{"formula": "orthorhombic MoN", "sg": "Pnma", "case": "Sc diffusion via vacancies, Mo-site substitution plus Mo vacancy, b < c < a cell convention", "xc": "r2SCAN meta-GGA", "remark": "a structure wasn't relaxed in its final electronic state", "net atomic charge of Sc from Bader analysis, lowest-energy state [e]": 1.81, "μ(Sc) in the lowest-energy state [μB]": 0, "defect relaxation volume in the ground state [Å^3]": -2.8, "nearest scandium-nitrogen separation in the lowest-energy state [angstrom]": 2.16}
{"formula": "TaN", "sg": "P-6m2", "case": "Bi migration by the vacancy mechanism, on Ta's site, paired with a vacancy of Ta", "xc": "optB86b-vdW on r2SCAN geometries", "remark": "the same calculation in r2SCAN missed its lab check; a structure wasn't relaxed in its final electronic state", "diffusion activation energy at constant vacancy concentration [eV]": 3.00}
{"formula": "gaseous Rh(NMe2)3", "case": "name: tris(dimethylamido)rhodium", "xc": "binary-encounter-Bethe (BEB) theory on G0W0 levels//ωB97X-D3(BJ)", "remark": "not checked against measurements", "total electron ionization cross section at 50 eV [Å²]": 33.6, "total electron ionization cross section at 70 eV [Å²]": 35.2, "total electron ionization cross section at 100 eV [Å²]": 34.1, "total electron ionization cross section at 200 eV [Å²]": 27.0, "total electron ionization cross section at 500 eV [Å²]": 15.9, "total electron ionization cross section at 1000 eV [Å²]": 9.61}
{"formula": "Ti2AlC", "sg": "P63/mmc", "case": "Ir migration by the interstitial mechanism", "xc": "r2SCAN meta-GGA", "μ(Ir) in the lowest-energy state [μB]": 0, "defect relaxation volume in the ground state [Å^3]": 9.3, "nearest iridium-aluminum separation in the lowest-energy state [angstrom]": 2.34, "nearest iridium-titanium separation in the lowest-energy state [angstrom]": 2.62}
{"formula": "EtOH adsorbed on GaAs(110), with one OH on each top Ga and one H on each top As", "case": "coverage 0.74 per nm², intact", "xc": "r2SCAN+rVV10", "remark": "the surface is metastable, as it has a lower form", "minimum H···O distance of the O–H···O hydrogen bonds donated by the adsorbate [angstrom]": 1.69, "maximum change in O–H bond length upon adsorption [angstrom]": 0.026}
{"formula": "rutile SnO2(110) fluorinated to a coverage of 9.3 F atoms/nm²", "case": "reaction Sn(C2H5)* + F* + Zn(C2H5)2(g) → Sn(C2H5)2* + ZnF(C2H5)(g) at a top Sn atom (originally bonded to 5 O and 1 F), 1.29 nm² surface cell", "xc": "RPBE//r2SCAN+rVV10", "remark": "not checked against measurements; a state may be metastable; sensitive to the slab's thickness", "reaction energy for uptake of the ligand [eV]": 0.90}
{"formula": "gaseous Mo(CO)5(NMe3)", "case": "name: pentacarbonyl(trimethylamine)molybdenum", "xc": "ωB97M-V//ωB97X-D3(BJ)", "Mo(4d) character of the hole left by vertical ionisation [%]": 66, "O(2p) character of the hole left by vertical ionisation [%]": 18, "C(2p) character of the hole left by vertical ionisation [%]": 13, "RMS radius of the orbital vacated by vertical ionization [angstrom]": 1.8}
{"formula": "one Sn adatom at the triangular-microfaceted B step of the Pd(111) surface", "xc": "RPBE", "remark": "the slab's magnetism may be an artefact", "step-foot site energy referenced to the terrace [eV]": -0.684}
{"formula": "ZnO", "case": "O-site S, charge +1, spin 1/2, about C1 symmetry, nucleus: Zn with 3 O at 1.95 to 1.96 Å and 1 S at 2.26 Å, 2.26 Å from the atom with the most spin", "xc": "DD-PBE0 on HSE06 geometries", "remark": "this charge is never the stable one; not fully relaxed; probably depends on the cell's size; sensitive to the k-mesh; the isotropic part lacks core polarization", "⁶⁷Zn Fermi contact parameter a [MHz]": -9.92, "b(⁶⁷Zn) (hyperfine convention A∥ = a + 2b) [MHz]": -1.14}
{"formula": "the reaction HCOOH* → CHOH* + O* on Ru(0001) precovered with 1.9 (MeCp) per nm²", "case": "1.59 nm² cell", "xc": "r2SCAN+rVV10//rev-vdW-DF2", "remark": "the same calculation in rev-vdW-DF2 missed its lab check on clean surfaces' barriers; the clean surface's cell may differ in width", "ΔE_TS relative to the clean surface (gas-phase reference for both) [eV]": 0.20}
{"formula": "zinc-blende ZnS", "case": "Zn-site Ti, ground-state structure at each charge state q", "xc": "DD-r2SCAN", "remark": "not checked against measurements", "min eig(P_ij), elastic dipole tensor, q = +1, E_F − E_VBM = 0 (positive for expansion) [eV]": 4.1, "middle principal elastic dipole moment at charge +1, Fermi level at VBM (sign convention: positive expands the crystal) [eV]": 4.1, "P_max(q = +1, E_F = E_VBM), largest eigenvalue of the elastic dipole tensor (positive = expansion) [eV]": 5.0}
{"formula": "additional ruthenium atom in the amorphous La2O3 matrix", "case": "charge state q = +4, electron chemical potential at midgap, average over the cells' most stable sites", "xc": "r2SCAN+rVV10 on r2SCAN geometries", "remark": "not checked against measurements; a learned potential made the glass; the glass settled further in some cells", "dissolution energy relative to bulk Ru [eV]": 1.61}
{"formula": "reaction NiCp(NO)(g) + 12/5 SiH2Cl2(g) → NiSi(s) + 4/5 CpH(g) + 7/5 SiCl2(g) + CO(g) + 2 HCl(g) + NH3(g)", "xc": "CCSD(T) with measured sublimation enthalpies and rev-vdW-DF2's formation energy of the solid", "change in enthalpy on reaction, ΔH, at 298 K [eV]": 0.39}
{"formula": "H-terminated Si(100)-(2×1) (one H per dimer atom)", "case": "band of the rock of CH3 bonded to Si (mixed with the antisymmetric Si-C stretch of CH3 bonded to Si; the 3rd highest in wavenumber of 3 such; 2 modes per cell) at the reacting site after the step Si-H* + SiMe3Cl → Si-SiMe3* + HCl, cell area 1.2 nm²", "xc": "r2SCAN+rVV10", "remark": "the product may have lower forms", "harmonic vibrational frequency of the band's lowest mode [cm^-1]": 671, "position of the band's highest-lying mode in the harmonic approximation [cm^-1]": 694}
{"formula": "amorphous In-Ga-Zn-O (In:Ga:Zn = 3:2:1)", "case": "Ga atom (bonded to 4 O at 1.79 to 1.86 Å), defect-free, melt-quenched sample 4", "xc": "r2SCAN meta-GGA", "remark": "such values missed their lab check; a learned potential made the glass", "NQCC C_Q for Ga-71 [MHz]": 11.3, "asymmetry parameter η of the electric field gradient tensor": 0.86}
{"formula": "GaN", "case": "complex formed by N-site S and a vacant N site, spin magnetic moments of 0 and 1 μB in charge states +2 and +1, respectively", "xc": "r2SCAN meta-GGA", "remark": "the pair isn't bound at some charges; such energies were too low in their lab check", "E_abs for electron photoemission to the conduction band from q = +1 (vertical) [eV]": 1.33, "vertical emission energy for radiative capture of a hole by the defect in charge state +1 [eV]": 1.03}